First-principles data

monoclinic AgBi2Se3Cl in P21/m, S_Cl, 1 in 4 | r²SCAN+rVV10 (remark: doubtful: it includes the strain energy of another functional's geometry) | ΔE_sub: 2.0 eV